Computed values

Formula	System	Theory	CQ(⁶⁷Zn) [MHz]	∫(ρ↑ − ρ↓) dV over the atom's Voronoi cell [electrons]
zinc oxide	N_i, charge +1, spin 1, about Cs symmetry, nucleus: Zn with 3 O at 1.92 to 1.93 Å and 1 N at 2.07 Å, 2.07 Å from the atom with the most spin, mean of 2 alike	DD-PBE0 on HSE06 geometries	37.2	0.050